First-principles data

When the aqueous equilibrium [NbO(OH)4(H2O)]⁻ + H3PO4 ⇌ [NbO(HPO4)(OH)2(H2O)]⁻ + 2 H2O (ligand, in any protonation state: phosphate) is calculated with DLPNO-CCSD(T)/CBS//B3LYP-D4 plus ωB97M-V/SMD solvation with no outer waters (remark: not checked against measurements, and ωB97M-V/SMD's mean absolute error on binding constants is 8.1 log units), the log10 of the equilibrium constant at 25 °C is 15.7.
When the aqueous speciation reaction [Si(OH)4] + C6H5NO2 = [Si(C6H4NO2)(OH)3] + H2O (ligand, in any protonation state: picolinate) is calculated with ωB97M-V/SMD//B3LYP-D4 with 12 explicit outer waters (remark: not checked against measurements, and ωB97M-V/SMD's mean absolute error on binding constants is 1.8 log units), the log10 of the equilibrium constant at 25 °C is -5.4 and the standard Gibbs energy of reaction at 25 °C is 31.0 kJ/mol.
When the reaction [SbF3(OH)3]⁻ + HF ⇌ [SbF4(OH)2]⁻ + H2O in aqueous solution is calculated with r²SCAN-D4/SMD//B3LYP-D4 with no outer waters (remark: not checked against measurements, and ωB97M-V/SMD's mean absolute error on binding constants is 8.1 log units), the log10 of the equilibrium constant at 25 °C is 6.4.
When the formation of [MoO2(HPO4)(H2PO4)(OH)(H2O)]²⁻ from [MoO2(PO4)(OH)(H2O)]²⁻ and H3PO4 in aqueous solution (ligand, in any protonation state: phosphate) is calculated with LC-ωPBE-D3(BJ)/SMD//B3LYP-D4 with no outer waters (remark: not checked against measurements, and ωB97M-V/SMD's mean absolute error on binding constants is 8.1 log units), the log10 of the equilibrium constant at 25 °C is 7.1.
We ran ωB97M-V/SMD//B3LYP-D4 with 12 explicit outer waters plus a DLPNO-CCSD(T) correction found without them on the aqueous speciation reaction [Zr(OH)4(H2O)2] + C3H6O3 = [Zr(C3H4O3)(OH)2(H2O)3] + H2O (ligand, in any protonation state: L-lactate) (remark: not checked against measurements, and ωB97M-V/SMD's mean absolute error on binding constants is 1.8 log units) and found that its log10 of the equilibrium constant at 25 °C is 10.7.
When the reaction [Ti(OH)4(H2O)2] + C3H6O3 ⇌ [Ti(C3H4O3)(OH)2(H2O)2] + 2 H2O in aqueous solution (ligand, in any protonation state: L-lactate) is calculated with ωB97M-V/C-PCM//B3LYP-D4 with no outer waters (remark: not checked against measurements, and ωB97M-V/SMD's mean absolute error on binding constants is 8.1 log units), the log10 of the equilibrium constant at 25 °C is 7.9.
We ran ωB97M-V/C-PCM//B3LYP-D4 with no outer waters and a literature proton hydration energy on the aqueous equilibrium [WO2(OH)2(H2O)2] + Cl⁻ + H⁺ ⇌ [WO2Cl(OH)(H2O)2] + H2O (remark: not checked against measurements, and ωB97M-V/SMD's mean absolute error on binding constants is 8.1 log units) and found that its log10 of the equilibrium constant at 25 °C is -0.1.
When the reaction [As(OH)3] + C6H6O2 ⇌ [As(C6H4O2)(OH)] + 2 H2O in aqueous solution (ligand, in any protonation state: catecholate) is calculated with ωB97M-V/C-PCM//B3LYP-D4 with no outer waters (remark: not checked against measurements, and ωB97M-V/SMD's mean absolute error on binding constants is 8.1 log units), the log10 of the equilibrium constant at 25 °C is 0.5.
When the reaction [VO2(OH)2]⁻ + C2H4O2 ⇌ [VO2(C2H3O2)(OH)]⁻ + H2O in aqueous solution (ligand, in any protonation state: acetate) is calculated with r²SCAN-D4/SMD//B3LYP-D4 with no outer waters (remark: not checked against measurements, and ωB97M-V/SMD's mean absolute error on binding constants is 8.1 log units), the log10 of the equilibrium constant at 25 °C is -0.2.
We ran ωB97M-V/SMD//B3LYP-D4 with no outer waters on [MoO3(C2O4)]2- + C2H2O4 = [MoO2(C2O4)2]2- + H2O (aqueous) (ligand, in any protonation state: oxalate) (remark: not checked against measurements, and ωB97M-V/SMD's mean absolute error on binding constants is 8.1 log units) and found that its log10 of the equilibrium constant at 25 °C is 9.6 and its standard Gibbs energy of reaction at 25 °C is -54.8 kJ/mol.
When the aqueous speciation reaction [Sb(OH)3] + C5H8O2 = [Sb(C5H7O2)(OH)2] + H2O (ligand, in any protonation state: acetylacetonate) is calculated with r²SCAN-D4/SMD//B3LYP-D4 with no outer waters (remark: not checked against measurements, and ωB97M-V/SMD's mean absolute error on binding constants is 8.1 log units), the log10 of the equilibrium constant at 25 °C is -0.8.
When the ligand substitution [Hf(OH)2(H2O)6]²⁺ + C6H8O7 ⇄ [Hf(C6H6O7)(H2O)5]²⁺ + 3 H2O in aqueous medium (ligand, in any protonation state: citrate) is calculated with PBE0-D3(BJ)/SMD//B3LYP-D4 with 12 explicit outer waters (remark: not checked against measurements, and ωB97M-V/SMD's mean absolute error on binding constants is 1.8 log units), the log10 of the equilibrium constant at 25 °C is 12.3.
We ran PBE0-D3(BJ)/SMD//B3LYP-D4 with 12 explicit outer waters on the aqueous speciation reaction [MoO2(OH)2(H2O)] + C6H6O3 = [MoO2(C6H5O3)(OH)(H2O)] + H2O (ligand, in any protonation state: maltolate) (remark: not checked against measurements, and ωB97M-V/SMD's mean absolute error on binding constants is 1.8 log units) and found that its log10 of the equilibrium constant at 25 °C is 6.9.
We ran PBE0-D3(BJ)/SMD//B3LYP-D4 with no outer waters on the aqueous equilibrium [Sb(OH)4]⁻ + C2H2O4 ⇌ [Sb(C2O4)(OH)2]⁻ + 2 H2O (ligand, in any protonation state: oxalate) (remark: not checked against measurements, and ωB97M-V/SMD's mean absolute error on binding constants is 8.1 log units) and found that its log10 of the equilibrium constant at 25 °C is 19.8.
When the aqueous equilibrium [TeCl3(OH)(H2O)] + Cl⁻ + H⁺ ⇌ [TeCl4(H2O)2] is calculated with r²SCAN-D4/SMD//B3LYP-D4 with 12 explicit outer waters (remark: not checked against measurements, and ωB97M-V/SMD's mean absolute error on binding constants is 1.8 log units), the log10 of the equilibrium constant at 25 °C is -9.5.
We ran LC-ωPBE-D3(BJ)/SMD//B3LYP-D4 with no outer waters on [WO2(HPO4)(OH)2(H2O)]2- + H3PO4 = [WO2(HPO4)(H2PO4)(OH)(H2O)]2- + H2O (aqueous) (ligand, in any protonation state: phosphate) (remark: not checked against measurements, and ωB97M-V/SMD's mean absolute error on binding constants is 8.1 log units) and found that its log10 of the equilibrium constant at 25 °C is 10.2.
We ran LC-ωPBE-D3(BJ)/SMD//B3LYP-D4 with no outer waters on [WO4]2- + C6H8O7 = [WO2(C6H5O7)(OH)]2- + H2O (aqueous) (ligand, in any protonation state: citrate) (remark: not checked against measurements, and ωB97M-V/SMD's mean absolute error on binding constants is 8.1 log units) and found that its log10 of the equilibrium constant at 25 °C is 19.6.
We ran r²SCAN-D4/SMD//B3LYP-D4 with no outer waters on the reaction [TaO(OH)3(H2O)2] + C2H5NO2 ⇌ [Ta(C2H4NO2)(OH)4] + 2 H2O in aqueous solution (ligand, in any protonation state: acetohydroxamate) (remark: not checked against measurements, and ωB97M-V/SMD's mean absolute error on binding constants is 8.1 log units) and found that its log10 of the equilibrium constant at 25 °C is 9.8.
When the aqueous equilibrium [WO3(OH)]⁻ + H4SiO4 ⇌ [WO3(H3SiO4)]⁻ + H2O (ligand, in any protonation state: silicate) is calculated with PBE0-D3(BJ)/SMD//B3LYP-D4 with no outer waters (remark: not checked against measurements, and ωB97M-V/SMD's mean absolute error on binding constants is 8.1 log units), the log10 of the equilibrium constant at 25 °C is 1.0.
When the reaction [CrO2(O2)(OH)]⁻ + H2O2 ⇌ [CrO(O2)2(OH)]⁻ + H2O in aqueous solution (ligand, in any protonation state: peroxide) is calculated with ωB97M-V/C-PCM//B3LYP-D4 with no outer waters (remark: not checked against measurements, and ωB97M-V/SMD's mean absolute error on binding constants is 8.1 log units), the log10 of the equilibrium constant at 25 °C is 3.1.
We ran DLPNO-CCSD(T)/CBS//B3LYP-D4 plus ωB97M-V/SMD solvation with no outer waters on the aqueous equilibrium [Ti(OH)4(H2O)2] + C5H8O2 ⇌ [Ti(C5H7O2)(OH)3(H2O)] + 2 H2O (ligand, in any protonation state: acetylacetonate) (remark: not checked against measurements, and ωB97M-V/SMD's mean absolute error on binding constants is 8.1 log units) and found that its log10 of the equilibrium constant at 25 °C is 8.1.
When the aqueous speciation reaction [Si(OH)4] + C2H6O2 = [Si(C2H5O2)(OH)3] + H2O (ligand, in any protonation state: ethylene glycol) is calculated with PBE0-D3(BJ)/SMD//B3LYP-D4 with no outer waters (remark: not checked against measurements, and ωB97M-V/SMD's mean absolute error on binding constants is 8.1 log units), the log10 of the equilibrium constant at 25 °C is -1.8.
We ran ωB97M-V/SMD//B3LYP-D4 with 12 explicit outer waters on the aqueous speciation reaction [Sn(OH)4(H2O)2] + HF = [SnF(OH)3(H2O)2] + H2O (remark: not checked against measurements, and ωB97M-V/SMD's mean absolute error on binding constants is 1.8 log units) and found that its log10 of the equilibrium constant at 25 °C is 3.8 and its standard Gibbs energy of reaction at 25 °C is -21.6 kJ/mol.
When the aqueous 1:1 reaction between [Ge(OH)6]²⁻ and neutral C2H2O4 yielding [Ge(C2O4)(OH)4]²⁻ with loss of 2 H2O (ligand, in any protonation state: oxalate) is calculated with ωB97M-V/SMD//B3LYP-D4 with no outer waters (remark: not checked against measurements, and ωB97M-V/SMD's mean absolute error on binding constants is 8.1 log units), the log10 of the equilibrium constant at 25 °C is 26.2 and the standard Gibbs energy of reaction at 25 °C is -149.4 kJ/mol.